First-principles data

| Formula | Symmetry | Functional | Calculated band gap Eg [eV] |
|---|---|---|---|
| GdPt2Sn | P63/mmc | r²SCAN | 0.00 |
| tetragonal Ti3Pt4Sb4 | #121 | HSE06 with spin-orbit coupling | 1.38 |
| NaRhS2 | P-3m1 | HSE | 2.13 |
| triclinic calcium azide (Ca(N3)2) | #2 | DD-RSH-CAM | 7.09 |
| trigonal Bi2Ge2TeSe4 | #164 | HSE06 with spin-orbit coupling | 0.54 |
| CsCl-type LuPd | #221 | r²SCAN | 0.00 |
| Ra2CaCl6 | Fm-3m | HSE | 5.61 |
| rhombohedral Rb2Pt3O4 | #166 | HSE | 2.80 |
| rhombohedral cadmium sulfate (CdSO4) | #148 | r²SCAN+rVV10 | 3.19 |
| monoclinic sodium orthoantimonate (Na3SbO4) | #13 | HSE | 4.15 |
| monoclinic Ba2BiNpO6 | #12 | HSE | 2.91 |
| rhombohedral ZnZr(BO3)2 | #148 | an optimally tuned hybrid with spin-orbit coupling | 7.14 |